Simulation summary

r2SCAN ΔSCF on r2SCAN+rVV10 geometries predicts that a surface Ta atom (bonded to 5 N, and to C of the adsorbate; 0.7 Å below the adsorbate-free surface's top heavy atom) beside reacted hexafluorobutadiene (split into C4F2 (on N and Ta) and 4 × F (on Ta)) on distorted cubic TaN(100) without adsorbates (coverage 0.65 × 10¹⁴ cm⁻²) (remark: its lab check passed, but had no case like this; the thin slab distorts; the surface is metastable, as it has a lower form; the slab is probably too thin, so it may be 0.4 eV off; its calibration, in a metal, may not carry over; other products may be lower) has a core-level Ta 4f7/2 binding energy (from the Fermi level, calibrated to one measured line) of 23.38 eV. r2SCAN ΔSCF on r2SCAN+rVV10 geometries predicts that a Ta atom (in C2H5Cl3Ta; bonded to C and 3 Cl, and to 2 O of the surface) of the adsorbed product of the step O-TaCl4* + BEt3 → O-TaEtCl3* + BEt2Cl (earlier: TaCl5 binds at O-H and loses Cl as HCl) on α-cristobalite SiO2(101) with 4.9 single silanols per nm² (coverage 0.61 per nm²) (remark: its lab check passed, but had no case like this; its calibration, in a metal, may not carry over; the product may have lower forms; less sure for a transition metal in a compound) has a core-level Ta 4f7/2 binding energy (from the vacuum level of the adsorbate-free surface, calibrated to one measured line) of 32.69 eV. r2SCAN ΔSCF on r2SCAN+rVV10 geometries gives a surface Ta atom (bonded to H and 10 Ta; level with the adsorbate-free surface's top heavy atom; one of 2 alike) beside reacted HCl (split into Cl (on Ta) and H (on Ta)) on bare (110)-oriented tantalum surface (coverage 0.81 × 10¹⁴ cm⁻²) (remark: other products may be lower) a core-level Ta 4f7/2 binding energy (from the Fermi level, calibrated to one measured line) of 21.92 eV, a core-level Ta 4f7/2 binding-energy shift (relative to the substrate's own line) of 0.35 eV, an initial-state part of the Ta 4f7/2 shift (relative to the substrate's own line) of 0.44 eV and a final-state (screening) part of the Ta 4f7/2 shift (relative to the substrate's own line) of -0.09 eV.